crystal & symmetry & system & theory & remark & result \\
\hline
GeSi$_5$ & I$\bar{4}$m2, No. 119 & - & PBEsol on HSE06 bands + SOC & - & μ$_h$ along the stress axis at room temperature 926.1 cm²/Vs; average hole mobility perpendicular to the stress at room temperature 943.3 cm²/Vs \\
GeSi$_2$ & I$\bar{4}$m2, No. 119 & - & PBEsol on HSE06 bands + SOC & - & μ$_h$ along the stress axis at room temperature 1233 cm²/Vs; average hole mobility perpendicular to the stress at room temperature 1243 cm²/Vs \\
CuPt-ordered InAlP2 & R3m & +2% uniaxial strain along [0001] & PBEsol on HSE06 bands + SOC & doubtful & μ$_h$ along the stress axis at room temperature 52.99 cm²/Vs \\